Crystal & Space group & Functional & E$_{mix}$ (ref. TiO$_{2}$ and SiO$_{2}$, both P42/mnm) [meV/atom] \\
\hline
TiSi3O8 & Immm & MACE-MPA-0+D3(BJ) (machine-learned potential) & 43.10 \\